DFT results

formula  symmetry  theory  remark  enthalpy of mixing ΔH_mix with respect to pure Fd-3m carbon and Fd-3m germanium [meV per atom]
GeC3  P-4m2  GFN1-xTB (tight binding)  doubtful: the cell and its end members may not have kept one structure  1199